Calculated properties

We ran HSE06 + SOC on hole carriers in Br6SrTh (space group Pmma) and found that its highest power factor over relaxation time (300 K) is 4.2 ×10¹⁰ W/(m K² s), its highest power factor over relaxation time (600 K) is 9.0 ×10¹⁰ W/(m K² s) and its highest power factor over relaxation time (900 K) is 12 ×10¹⁰ W/(m K² s).